formula  space group  system  method  computed band gap [eV]
imiterite (Ag2HgS2)  P21/c  (010) surface, 3.9 Å film  HSE06  2.21
MgCd$_2$ZnTe$_4$  Cm, No. 8  -  HSEsol  1.89